First-principles data

When a Hf atom (in Cl3H3HfO4Ta; bonded to 2 O and 3 Cl, and to O of the surface) of the adsorbed product of the step Ta-O-H* + HfCl4 → Ta-O-HfCl3* + HCl (earlier: TaCl5 binds at O-H and loses Cl as HCl, then H2O replaces the grafted group's Cl with OH, releasing HCl (four times)) on (101)-oriented α-cristobalite SiO2 with a single-silanol surface concentration of 4.9 × 10¹⁴ cm⁻² (coverage 0.61 per nm²) is calculated with r2SCAN ΔSCF on r2SCAN+rVV10 geometries (remark: not checked against measurements; the product may have lower forms; less sure for a transition metal in a compound), the core-level Hf 4f7/2 binding-energy shift (relative to Hf bonded to 4 Cl in gaseous HfCl4) is -1.38 eV, the initial-state part of the Hf 4f7/2 shift (relative to Hf bonded to 4 Cl in gaseous HfCl4) is -0.68 eV and the final-state (screening) part of the Hf 4f7/2 shift (relative to Hf bonded to 4 Cl in gaseous HfCl4) is -0.70 eV. We ran scalar-relativistic LDA on an isolated pair of neutral Cu and Tc atoms (lowest electronic state found, relative to the separate atoms) (remark: not checked against measurements) and found that its interaction energy (2.2 Å apart) is -2.635 eV. We ran rev-vdW-DF2 on an ordered monolayer of the phosphonic acid C8H19O3P (R-PO(OH)2 → RPO3H* + H*, R = octyl, H* on a surface anion) on bare rutile TiO2(110) (5.23 molecules per nm², 2 per cell) (remark: this kind of calculation missed its lab check; sensitive to the slab's thickness; not every molecule is bonded to the surface; protons moved, so the layer isn't quite the equation's product) and found that its monolayer thickness (from the uncoated surface's top atom to the molecules', not counting H) is 12.0 Å. When the gas-phase reaction e + TaH2F2 → TaH2F + F⁺ + 2e is calculated with r2SCAN-D4//ωB97X-D3(BJ) (remark: not checked against measurements), the thermochemical threshold energy at 0 K is 24.23 eV. We ran r2SCAN on an H atom (neighbours Zn at 1.68 Å (which has 4 O), Ga at 1.99 Å (4 O); nearest O at 2.15 and 2.41 Å) with the most spin in its sphere at interstitial H (charge 0; as H on metal; nearest metals Zn at 1.7 Å, Ga at 2.0 Å, In at 2.9 Å, In at 3.0 Å and Ga at 3.2 Å) in amorphous In-Ga-Zn oxide (In:Ga:Zn = 2:1:2) (remark: a learned potential made the glass; the structure isn't a minimum in HSE06; this form is never the stable one in HSE06) and found that its net s spin on the atom (in its PAW sphere) is 0.198 electrons. When a Si_B center in cubic BN (charge +1, no free-carrier scattering, 1e20 defects/cm³) is calculated with r2SCAN + T-matrix and Boltzmann transport (remark: this method missed its lab check on dopants that give free carriers; the defect's scattering is probably a little low), the lattice thermal conductivity at 300 K (with only the defect's force-constant change) is 698 W/(m K). When SiMe3Cl adsorbed on Si(100)-(2×1), with one Cl on each dimer atom (coverage 0.85 per nm², intact) is calculated with r2SCAN+rVV10, the shortest nonbonded distance from adsorbate Cl to surface Cl is 3.56 Å. We ran TASK on a Si dangling bond (backed by two Si and one O) near the interface of SiO2 on Si(001) (model 3) (0.8 Å into the Si from interface 2) (remark: one site in one model; shallow levels aren't counted) and found that its stable charge with the Fermi level at the VBM of Si is 1 e and its stable charge with the Fermi level at the CBM of Si is 0.00 e. When the initial uptake of tetrakis(tert-butoxo)hafnium after the inhibitor trimethoxy(propyl)silane (100 Pa; a full layer wherever it stays) on pristine Cu(111) compared to a-HfO2 with a surface OH density of 6.7 per nm² (precursor at 10 Pa) is calculated with transition-state theory on r2SCAN+rVV10 (no better than guessing on published processes) (remark: this method missed its lab check on sticking probabilities; first steps on ideal surfaces, not a film's selectivity; one patch of a glass that a learned potential made; this approach missed its lab check on selectivity), the log10 of the uptake rate on Cu(111) over that on HfO2 (150 °C) is 38.3. When m-phase ZrO2 (P21/c), uncompensated V_O site fraction 1.56% (clamped to the polar phase's (111) plane at 0% biaxial strain, in its own lowest orientation, Zr32O63 cell) is calculated with LDA (remark: not checked against measurements; the monoclinic phase is strongly distorted), the mean static permittivity (at fixed strain) is 25.8, the static permittivity normal to the film (at fixed strain, with its long axis at about 55° to the film's normal, its twofold axis at about 55° to the film's normal and the normal within its acute angle) is 23.2, the mean optical permittivity is 5.53, the lowest principal static permittivity (at fixed strain) is 17.7, the middle principal static permittivity (at fixed strain) is 24.1 and the highest principal static permittivity (at fixed strain) is 35.7. We ran HSE06 on r2SCAN geometries on a Zn atom (bonded to 4 O; 3.83 Å from the defect) at an O vacancy (charge +2; the missing O was bonded to 3 In and 1 Zn; nearest metals In at 2.3 Å, In at 2.3 Å, Zn at 2.6 Å, In at 2.6 Å and In at 3.7 Å) in In-Ga-Zn oxide (amorphous, 5:1:3 metal atomic ratio) (remark: such values missed their lab check; a learned potential made the glass; the sign means little, as η is near 1) and found that its quadrupole coupling C_Q of ⁶⁷Zn is 18.5 MHz. When the reaction H* + H* → H2(g) (recombinative desorption) at neighbouring atoms of two dimers in one row (Si-H and C-H) on otherwise clean Si(001)-2×1 (2.36 nm² cell) is calculated with r2SCAN+rVV10 (remark: this method missed its lab check on barriers; a state with two lone dangling bonds may have a lower, spin-polarized form), the activation barrier is 2.88 eV and the reverse barrier (from the adsorbed products) is 0.92 eV. We ran PBE0-D3(BJ)//ωB97X-D3(BJ) on an intermediate of the gas-phase silylation Rh(EtCp)(chd) + SiH4 → Rh(SiH3)(chd) + EtCpH (singlet, whose only reacting bonds are the old Rh-C and the new Rh-Si; EtCpH: 1-ethylcyclopentadiene, chd: 1,3-cyclohexadiene) (remark: not checked against measurements) and found that its enthalpy at 298 K relative to the separated reactants is -24.7 kJ/mol. We ran scalar-relativistic ωB97M-V on an isolated pair of neutral Cl and Au atoms (lowest electronic state found, relative to the separate atoms) (remark: not checked against measurements) and found that its interaction energy (0.7 Å apart) is 623.6 eV, its interaction energy (0.8 Å apart) is 373.1 eV, its interaction energy (0.9 Å apart) is 225.4 eV, its interaction energy (1 Å apart) is 138.9 eV, its interaction energy (1.1 Å apart) is 87.00 eV and its interaction energy (1.2 Å apart) is 54.81 eV. We ran ωB97M-V//ωB97X-D3(BJ) on the formation of H⁺ and CF3CHO by cleavage of the rearranged molecular ion OCH2CF3⁺ in the gas phase (parent molecule: 2,2,2-trifluoroethoxyl radical) (remark: not checked against measurements) and found that its dissociation energy at 0 K is 6.72 eV. When P substituting for Al at the Σ7 (321)[-111] symmetric tilt grain boundary in CsCl-type RuAl (substituting for Al 1.5 Å from the boundary plane, one solute atom per 1.00 nm²) is calculated with r2SCAN (remark: not checked against measurements), the segregation energy from a substitutional site in bulk RuAl (negative if bound) is -0.01 eV.